We ran r2SCAN+rVV10 on an isolated slab of 6 cation layers cleaved from bulk rutile GeO2 (P42/mnm) along the (110) plane (bare 2×1 supercell of 36 Å² with 1 Hf substituting for Ge, dopants in cation layer 2 from the surface) (remark: not checked against measurements) and found that its average effective coordination number of Hf is 5.9, its average nearest-neighbor bond length of Hf is 2.018 Å, its mean QTAIM charge of Hf is 2.66 e and its bond-vector change averaged over bonds far from the dopants is 0.00 Å.

We ran r2SCAN+rVV10 on a vacuum-separated ZrO2 (-111) slab containing 6 cation layers and constructed from the monoclinic structure (space group P21/c) (unpassivated, 1 Hf on Zr sites per 44 Å² surface cell, dopants in the central layers) (remark: not checked against measurements) and found that its average effective coordination number of Hf is 6.8, its average nearest-neighbor bond length of Hf is 2.130 Å, its mean QTAIM charge of Hf is 2.65 e and its bond-vector change averaged over bonds far from the dopants is 0.00 Å.